At the ωB97M-V/SMD//B3LYP-D4 with no outer waters level, the aqueous conversion of [Zn(C6H5O)(H2O)5]⁺ (octahedral, singlet, ligand bound by 1 phenolic O) to [Zn(C6H5O)(H2O)3]⁺ (tetrahedral, singlet, ligand bound by 1 phenolic O) (balanced by liquid water; ligand, in any protonation state: phenolate) (remark: not checked against measurements) shows a standard ΔG at 25 °C of 12.6 kJ mol⁻¹.
According to optB88-vdW//rev-vdW-DF2, the reaction MoO(CH3)Cl3* → MoOCl3* + CH3* on Mo(111) (remark: the same calculation in rev-vdW-DF2 missed its lab check; only an estimate, as no saddle converged; a reactant or product has no intact minimum; further bonds break past the saddle) has an activation energy (Ea) relative to the adsorbed reactant state of 0.97 eV.
According to r2SCAN+rVV10, a C atom (in C4H12NSi; bonded to 2 H, N and C; one of 2 alike) of the adsorbed product of the step O-H* + SiH2(NEt2)2 → O-SiH2(NEt2)* + HNEt2 on OH-terminated m-ZrO2(-111) (4.5 bridging OH nm⁻²) (coverage = 0.75/nm2) (remark: the product may have lower forms) has a minimum bond distance r_min(C–H) of 1.09 angstrom, a max. C-H bond distance of 1.10 angstrom, an interatomic distance between bonded C and N atoms of 1.48 angstrom, a C–C bond length of 1.52 angstrom and a vertical distance above the highest heavy atom of the adsorbate-free surface of 2.4 angstrom.
According to BEEF-vdW on rescaled rev-vdW-DF2 geometries, a single B-for-Si substitution 0.4 Å under the terminating Sc plane of ScSi(010) (axes c < a < b) (remark: the same calculation in rev-vdW-DF2 missed its lab check on pure metals; run without spin, though it may be magnetic) has a substitutional impurity formation energy (μ_B set by gaseous BH3 minus 3/2 H2, μ_Si by bulk solid Si) of 0.00 eV.